Simulation summary

transition-state theory on rev-vdW-DF2//r2SCAN+rVV10 (no better than guessing on published processes) gives the initial uptake of (benzene)(1,3-cyclohexadiene)ruthenium after the inhibitor bis(dimethylamino)dimethylsilane (100 Pa; a layer with a one-molecule gap in each cell wherever it stays) on bare TiN(100) versus amorphous SiO2 with 4.1 OH per nm² (precursor at 10 Pa) (remark: this method missed its lab check on sticking probabilities; first steps on ideal surfaces, not a film's selectivity; one patch of a glass that a learned potential made; the slab has a lower form; this approach missed its lab check on selectivity; uptake on SiO2 is rough; uptake on TiN(100) is rough) a log10 of the uptake rate on TiN(100) over that on SiO2 (150 °C) of 20.6.